Simulation summary

titanium iridium germanide TiIrGe (P-62c, no. 190), Zr-for-Ti substitution, sublattice concentration 1/12
functional: DFT-PBEsol
electronic DOS in a window of about ±0.4 eV centered on the Fermi energy: 0.452 states/eV per atom